formula, case, method, remark, activation barrier for moving 10 Å from the ground-state site [eV]
sp²-bonded a-BN with one extra Ir atom, "in charge state 0, mean value across supercells", HSE06 on r2SCAN geometries, "not checked against measurements; the glass is a bond-switching model; the guest binds to a flaw of the glass in some cells; the glass settles at the lowest site, which raises the barrier; a lower path may be missing", 2.91
interstitial Ni atom in organosilicate glass (SiCOH) with a single methyl group per Si, "in charge state 0, mean value across supercells", r2SCAN+rVV10 on r2SCAN geometries, not checked against measurements; the glass is a bond-switching model, 1.34
silver interstitial in amorphous Ta2O5, "in charge state +1, mean value across supercells", DD-PBE0 on r2SCAN geometries, not checked against measurements; a learned potential made the glass; a lower path may be missing, 1.45
rhodium interstitial in amorphous ZrO2, "in charge state 0, mean value across supercells", r2SCAN, not checked against measurements; a learned potential made the glass, 2.16